Task: estimate the HSEsol result for cubic SrTiO3 (Pm-3m).
Answer: computed widest gap in the density of states around EF 3.264 eV and computed energy separation between the highest filled and lowest empty states 3.264 eV
When it is measured, the band gap is 3.2 eV (298 K).

Q: What does PBE0 give for GeO8Ti3 (No. 21)?
A: The computed widest gap in the density of states around EF is 4.746 eV and the computed energy separation between the highest filled and lowest empty states is 4.746 eV.

Task: estimate the PW91 result for a neutral missing Ge atom (v_Ge) (site 2 of 2) in Ge2N4Si (No. 9) (28-atom supercell).
Answer: computed widest gap in the density of states around EF 1.844 eV and computed energy separation between the highest filled and lowest empty states 0.000 eV

Q: What does DFT (PBE) give for Cr2O4Zn (No. 141)?
A: The computed widest gap in the density of states around EF is 1.350 eV and the computed energy separation between the highest filled and lowest empty states is 1.350 eV.

Task: estimate the DFT (PBE) result for GeO6Sc2Zn (No. 146).
Answer: computed widest gap in the density of states around EF 3.329 eV and computed energy separation between the highest filled and lowest empty states 3.329 eV

Q: What does DFT (PBEsol) give for N substituting for O (site 1 of 3) in HfTi3O8 (C222) (1 in 24)?
A: The computed widest gap in the density of states around EF is 1.078 eV and the computed energy separation between the highest filled and lowest empty states is 0.791 eV.

Task: estimate the r2SCAN meta-GGA result for a neutral missing Sn atom (v_Sn) (6-fold site) in O3SSn2 (No. 166) (24-atom supercell).
Answer: computed widest gap in the density of states around EF 2.008 eV and computed energy separation between the highest filled and lowest empty states 0.000 eV

Q: What does HSE06@PBE give for GeO8SiZr2 (No. 82)?
A: The computed widest gap in the density of states around EF is 6.046 eV and the computed energy separation between the highest filled and lowest empty states is 6.046 eV.

Task: estimate the DFT-LDA result for I substituting for S (site 1 of 3) in HfZrS3Se (P3m1) (1 in 12).
Answer: computed widest gap in the density of states around EF 0.249 eV and computed energy separation between the highest filled and lowest empty states 0.000 eV

Task: estimate the HSE06@PBE result for Cd6SSe5 (P3m1).
Answer: computed widest gap in the density of states around EF 1.474 eV and computed energy separation between the highest filled and lowest empty states 1.474 eV

Task: estimate the DFT (PBE) result for F substituting for O (next to 2 Al) in ScAlO3 (R32) (8.33% F).
Answer: computed widest gap in the density of states around EF 3.897 eV and computed energy separation between the highest filled and lowest empty states 0.166 eV

Q: What does HSEsol give for BaO9SnSr2Ti2 (No. 156)?
A: The computed widest gap in the density of states around EF is 3.944 eV and the computed energy separation between the highest filled and lowest empty states is 3.944 eV.